formula & symmetry & theory & result \\
\hline
V-Ru compound VRu₃ & Pm3̄m & HISS & bulk modulus 341 GPa \\
Cd2Sn2AsSb3 & C2 & B3LYP+SOC & volume 35.0 Å³/atom \\